First-principles data

rhombohedral AuCNS (space group R3m, no. 160) by DFT-PBEsol → average electron effective mass 0.49 m_e
Mg2InPN4 (space group Pmn21) by DFT-HSE06 → average electron effective mass 0.30 m_e
monoclinic Ga2STe2 (space group Cc, no. 9) by DFT-PBEsol → average electron effective mass 0.25 m_e
rhombohedral Ga3AlBP5 (space group R3m, no. 160) by vdW-DF3-opt1 → average electron effective mass 0.22 m_e
Cu2GaAlSeS3 (space group P1) by DFT-HSE06 → average electron effective mass 0.21 m_e
trigonal Cd2Zn4S3Se3 (space group P3m1, no. 156) by DFT-PBEsol → average electron effective mass 0.11 m_e
tetragonal ordered Cs0.5Li0.5I (space group P4/nmm, no. 129) by DFT-PBEsol (remark: doubtful: two programs disagree under PBEsol) → average electron effective mass 0.44 m_e
triclinic Zn3InAlSe3S3 (space group P1, no. 1) by DFT-r2SCAN → average electron effective mass 0.21 m_e
cubic Rb3OI (space group Pm-3m, no. 221) by DFT-HSE06 → average electron effective mass 0.33 m_e
tetragonal CsNa4CuO2Se (space group P4/mmm, no. 123) by DFT (LDA) → average electron effective mass 0.70 m_e
trigonal RbLi2ScAs2 (space group P-3m1, no. 164) by AM05 → average electron effective mass 0.59 m_e
tetragonal CsInTe2 (space group I-4m2, no. 119) by DFT-r2SCAN → average electron effective mass 0.18 m_e